Simulation summary

Crystal, Symmetry, Theory, Remark, "Energy of mixing ΔE_mix (reference states: ScInN2 and ScGaN2, both in space group P4/mmm) [meV per atom]"
monoclinic Ga2InSc3N6, "C2/m, monoclinic", DFT-PBE, doubtful: the cell and its end members may not have kept one structure, 1.071